Computed values

| Formula | Case | Theory | Remark | Result |
|---|---|---|---|---|
| gaseous Co(tBu-dad) | name: (1,4-di-tert-butyl-1,4-diazabutadiene)cobalt | G0W0@ωB97X-D3(BJ)//ωB97X-D3(BJ) | not checked against measurements; a ground state's spin is unsure | electron binding energy of occupied level 13, numbered downward from the highest with degenerate levels taken together 10.7 eV; electron binding energy of occupied level 14, numbered downward from the highest with degenerate levels taken together 10.8 eV; electron binding energy of occupied level 15, numbered downward from the highest with degenerate levels taken together 11.4 eV; electron binding energy of occupied level 16, numbered downward from the highest with degenerate levels taken together 11.7 eV; electron binding energy of occupied level 17, numbered downward from the highest with degenerate levels taken together 12.0 eV; electron binding energy of occupied level 18, numbered downward from the highest with degenerate levels taken together 12.0 eV |
| gaseous GeClI2 | name: chlorodiiodogermyl radical | G0W0@ωB97X-D3(BJ)//ωB97X-D3(BJ) | not checked against measurements | electron binding energy of occupied level 13, numbered downward from the highest with degenerate levels taken together 16.6 eV; electron binding energy of occupied level 14, numbered downward from the highest with degenerate levels taken together 17.1 eV; electron binding energy of occupied level 15, numbered downward from the highest with degenerate levels taken together 21.4 eV; electron binding energy of occupied level 16, numbered downward from the highest with degenerate levels taken together 22.0 eV; electron binding energy of occupied level 17, numbered downward from the highest with degenerate levels taken together 25.3 eV |